Calculated properties

When C9H8BrNO2 [P-1] is calculated with HSE06+D3, the calculated electronic band gap is 2.86 eV.
Experimentally, unstrained Nb1 S2 (2H, P63/mmc) has a band gap of 0 eV (a metal, no gap). We ran rVV10 on Nb1 S2 [P6_3/mmc] (-3% uniaxial strain along [11-20]) and found that its calculated electronic band gap is 0.00 eV.
When PdBiSe (P213) is measured, the band gap is 0 eV (a metal, no gap). We ran rSCAN on PdBiSe [P213] and found that its calculated electronic band gap is 0.00 eV.
We ran PBE0 on Au2 Li2 S1 Se1 [C2/m] and found that its calculated electronic band gap is 2.56 eV.